Simulation summary

r²SCAN gives H interstitial near the nitrided SiO2/4H-SiC interface on the polar faces (1.2 Å into the amorphous SiO2 from interface 2, the C face, (000-1), of 4H-SiC against nitrided SiO2, bonded to 1 N at charge +1, bonded to 1 O at charge -1) (remark: one site in one model; a metastable level in HSE06; the H stays a proton, with its electrons on the stack's own atoms; its depth differs with its charge; the same calculation in HSE06 missed its lab check) a Fermi level above the 4H-SiC VBM at which charge states +1 and 0 have equal formation energy of 1.75 eV.